Computed values

Task: estimate the r2SCAN+rVV10 result for the band of the bend of OH bonded to Si (mixed with the torsion of OH bonded to Si; the 3rd highest in wavenumber of 3 such; one mode per cell) at the reacting site after the step O-H* + SiMe2(NMe2)2 → O-SiMe(NMe2)2* + CH4 on a-SiO$_2$ (4.1 OH/nm²) (1.5 nm² cell) (remark: one small patch, and a learned potential made the glass; the product may have lower forms).
Answer: share of the named motion in the band 39 %